Task: estimate the r²SCAN ΔSCF on r²SCAN+rVV10 geometries result for an O atom (in C3H8ClOSi; bonded to H and Si; accepting an H bond from O, donating an H bond to O) of the adsorbed product of the step O-Si(nPr)Cl2* + H2O → O-Si(nPr)Cl(OH)* + HCl (earlier: Si(nPr)Cl3 binds at O-H and loses Cl as HCl) on α-cristobalite SiO2(101) with 4.9 single silanols per nm² (coverage 0.61 per nm²) (remark: its lab check passed, but had no case like this; the product may have lower forms).
Answer: E_B(O 1s) (adsorbate-free surface E_vac = 0, calibrated to one experimental line) 538.26 eV, O 1s CLS relative to the substrate component 0.29 eV, O 1s BE shift from the substrate line (initial-state part only) 0.00 eV and screening component of the substrate-referenced oxygen 1s binding-energy shift 0.29 eV

Task: estimate the PBEsol ΔSCF on r²SCAN+rVV10 geometries result for a surface O atom (bonded to 2 Al, and to Si of the adsorbate; accepting an H bond from O; 0.2 Å above the adsorbate-free surface's top heavy atom) beside the adsorbed product of the step O-H* + SiMe2(NMe2)2 → O-SiMe2(NMe2)* + HNMe2 on hydroxyl-terminated α-Al2O3(0001) at a bridging OH coverage of 15.3 nm⁻² (areal coverage of 0.73 per square nanometer) (remark: its lab check passed, but had no case like this; the product may have lower forms).
Answer: E_B(O 1s) (adsorbate-free surface E_vac = 0, calibrated to one experimental line) 535.06 eV and O 1s CLS relative to the substrate component 0.72 eV

Task: estimate the r²SCAN ΔSCF on r²SCAN+rVV10 geometries result for an O atom (bonded to H and O, and to Hf of the surface; donating an H bond to O) of intact adsorbed H2O2 on hydroxylated m-HfO2(-111) with terminal and bridging OH coverages of 2.3 and 2.3 nm⁻² (areal coverage of 0.76 per square nanometer) (remark: its lab check passed, but had no case like this; less sure, as electrons probably drifted into a level that the hole pulls down).
Answer: E_B(O 1s) (adsorbate-free surface E_vac = 0, calibrated to one experimental line) 538.74 eV, O 1s CLS relative to the substrate component 3.53 eV and screening component of the substrate-referenced oxygen 1s binding-energy shift 1.28 eV